SiC (P63mc), S on C's site at the C core of the basal 90° Shockley partial, 4H polytype, Burgers vector 1/3⟨1-100⟩, line along ⟨11-20⟩, glide plane (0001), core structure: glide set, with the single-period reconstruction, one defect per 12.3 Å of line; HSE06 on r2SCAN geometries (remark: the same calculation in r2SCAN missed its lab check in Si; the clean core has a lower form, which was corrected for); binding energy to the dislocation (positive = attractive) for a mid-gap Fermi level, charge state +1 at the core and +2 in the bulk 1.50 eV; E_b to the dislocation (q = +2, E_b > 0 attractive) 0.87 eV; E_b to the dislocation (q = +1, E_b > 0 attractive) 2.52 eV; E_b to the dislocation (q = 0, E_b > 0 attractive) 3.46 eV
diamond cubic silicon (Fd-3m), substitutional S atom neighboring a substitutional S atom (S_Si–S_Si), charge +1, spin 1/2, about D3d symmetry, nucleus: Si with 4 Si at 2.35 to 2.36 Å, 4.47 Å from the atom with the most spin, mean of 6 alike; PBEsol on HSE06 geometries (remark: probably depends on the cell's size; sensitive to the k-mesh); integrated spin magnetization in the atom's Voronoi volume 0.002 electrons
Hf(NMe2)4 adsorbed on Ge(111), with one H on each top Ge atom, coverage 0.80 per nm², intact; HSE06-D3//r2SCAN+rVV10 (remark: not checked against measurements); binding energy to the surface (negative if bound) -0.78 eV
C2H4 adsorbed on aminated monoclinic HfO2(001), with 3.8 bridging NH2 and 3.8 bridging OH per nm², coverage 0.95 per nm², intact; RPBE-D3//r2SCAN+rVV10 (remark: not checked against measurements; the surface is metastable, as it has a lower form); binding energy to the surface (negative if bound) -0.36 eV
HZO (HfZrO4) (Pc), substitutional N impurity at the O site neighboring a substitutional Y impurity at the Zr site (N_O–Y_Zr), polar orthorhombic phase, Hf and Zr in alternate (001) planes, charge 0, at a 3-fold site of O, C1 symmetry; HSE06 at r2SCAN's lattice; N-O bond distance at the defect site 1.508 Å
amorphous Ga-Zn oxide (Ga:Zn = 1:2), Ga atom (bonded to 4 O; 3.98 Å from the defect) at an O vacancy holding one H (charge +1; as H on metal; the missing O was bonded to 1 Ga and 3 Zn; nearest metals Ga at 1.9 Å, Zn at 2.0 Å, Zn at 2.5 Å, Zn at 2.6 Å and Zn at 3.5 Å); HSE06 on r2SCAN geometries (remark: such values missed their lab check; a learned potential made the glass); quadrupole interaction constant C_Q of the ⁷¹Ga nucleus 12.7 MHz
hydroxylated monoclinic ZrO2(-111), with 4.5 bridging OH per nm², N atom (bonded to 2 C and Ta; one of 5 alike) of intact adsorbed Ta(NMe2)5, coverage 0.75 per nm²; PBEsol ΔSCF on r2SCAN+rVV10 geometries (remark: its lab check passed, but had no case like this; at best metastable, as a reacted form is lower; a bond of the surface opens); binding energy E_b of the nitrogen 1s level with respect to the vacuum level of the surface without adsorbates (calibrated to one measured line) 401.86 eV
slab model of the monoclinic Hf0.5Zr0.5O2 (111) surface (P21/c, free-standing, 6 cation layers), Hf and Zr in alternate planes, bare, doped with 2 Y for Hf and 1 O vacancy per 49 Å² cell, dopants in the outermost cation layer; r2SCAN+rVV10 (remark: not checked against measurements; the k-mesh can miss a band edge); ionization energy of the surface near the dopants 6.70 eV; E_vac − E_VBM at the far surface 7.05 eV; electron affinity of the surface near the dopants 2.54 eV; E_EA at the face opposite the dopant side 2.89 eV; calculated energy band gap (counting any surface states) 4.16 eV
Si–N bond-breaking reaction between HF and Si(OH)3-NHSiH3 (silicon nitride in the cluster approximation) under aqueous conditions, 2 further explicit waters, etchant at 1 mol/L, associative path; ωB97M-V/SMD//B3LYP-D4 (remark: this method missed its lab check); G(reactant complex) − G(separated reactants) at 25 °C 22.1 kJ mol⁻¹; free energy of the Si–F bond-forming transition state TS1 relative to the isolated reactants at 25 °C 56.0 kJ mol⁻¹; Gibbs free energy of the intermediate (adduct) relative to the separated reactants at 25 °C -13.9 kJ mol⁻¹; Gibbs free energy of TS2 (Si–N bond cleavage) relative to the separated reactants at 25 °C -1.1 kJ mol⁻¹; relative free energy of the product complex (PC) at 25 °C, with the sum of the isolated reactants set to zero -34.6 kJ mol⁻¹
Zn/Sn co-substituted AlN in the layered hexagonal phase, kept flat, with cation-site fractions of 12.5% and 12.5%, respectively, stress-free, one quasi-random Al36Zn6Sn6N48 cell; r2SCAN+rVV10; ECN(Al) 4.3; average first-shell bond length of Al 1.941 Å; ECN(Sn) 4.6; average first-shell bond length of Sn 2.077 Å; ECN(Zn) 4.4; average first-shell bond length of Zn 2.073 Å
(V_O + H) complex near the interface of a HfO2/SiO2 stack on a Si(001) substrate, 0.1 Å into the amorphous SiO2 from interface 1, the upper (001) face of Si against SiO2; r²SCAN (remark: one site in one model; not checked against measurements); passivation reaction energy referenced to molecular H2 (E_F at Si mid-gap, negative = exothermic) 0.66 eV
trimolybdenum silicide (Mo3Si) (Pm-3n), unsupported (100) film with a thickness of 0.92 nm, made, 7 atomic layers, both faces Mo/Si-terminated, 300 K, current along the less conductive in-plane <100> axis; RPBE on rescaled r2SCAN geometries (remark: not checked against measurements); G_ball/W 8.45 G₀/nm; ballistic conductance per unit cross-sectional area 0.709 ×10¹⁵ S/m²; bulk-normalized ballistic conductance per area 0.882; conductivity relative to bulk at the same constant relaxation time 0.579